We ran r2SCAN+rVV10 on LiCuSn2Cl6 in R3 and found that its ΔE_f is -1.24 eV/atom. When Nb8FeMn3O24 in P2 is calculated with r2SCAN+U, the ΔE_f is -2.82 eV/atom. We ran r2SCAN on Ir4MnSc3 in P4/mmm and found that its ΔE_f is -0.92 eV/atom. We ran r2SCAN+rVV10 on ZrInMnTe3 in Cmcm and found that its ΔE_f is -0.67 eV/atom. When OsCuBaO5 in C2/c is calculated with r2SCAN, the ΔE_f is -1.59 eV/atom. When In3AgY2 in Pmm2 is calculated with r2SCAN, the ΔE_f is -0.54 eV/atom. We ran r2SCAN on NpPaCd2O8 in Cmmm and found that its ΔE_f is -2.54 eV/atom. When C18H16Br2N4 in P21/c is calculated with r2SCAN+rVV10, the ΔE_f is 0.06 eV/atom. When InCu3Te4 in P-4m2 is calculated with r2SCAN+rVV10, the ΔE_f is -0.17 eV/atom. We ran r2SCAN on Sn4PtIr3La2 in P-4m2 and found that its ΔE_f is -0.73 eV/atom. When ZnRh5Ca2Si2 in P4/mbm is calculated with r2SCAN, the ΔE_f is -0.78 eV/atom. When YAgSnTe3 in P21/m is calculated with r2SCAN+rVV10, the ΔE_f is -0.77 eV/atom. When Bi2CrHf6 in P-62m is calculated with r2SCAN, the ΔE_f is -0.14 eV/atom. When SnAlSr2S5 in Cmc21 is calculated with r2SCAN, the ΔE_f is -1.56 eV/atom. When MnCsP in P4/nmm is calculated with r2SCAN+rVV10, the ΔE_f is -0.69 eV/atom. When SnPdAs in F-43m is calculated with r2SCAN, the ΔE_f is -0.21 eV/atom. We ran r2SCAN on CuPtMg4 in I422 and found that its ΔE_f is -0.43 eV/atom. When TmMn2Ge2 in I4/mmm is calculated with r2SCAN, the ΔE_f is -0.55 eV/atom. We ran r2SCAN+rVV10 on La4S3 in R-3m and found that its ΔE_f is -2.05 eV/atom. When MnOCl3 in P42/mnm is calculated with r2SCAN+U+rVV10, the ΔE_f is -0.79 eV/atom. We ran r2SCAN+rVV10 on GaCdCl4 in P-1 and found that its ΔE_f is -1.29 eV/atom. When CuCe2CsTe4 in Cmcm is calculated with r2SCAN+rVV10, the ΔE_f is -1.40 eV/atom. When BeFr3H5 in I4/mcm is calculated with r2SCAN, the ΔE_f is -0.29 eV/atom. We ran r2SCAN+rVV10 on C12H8CuN4O2 in P-1 and found that its ΔE_f is -0.11 eV/atom.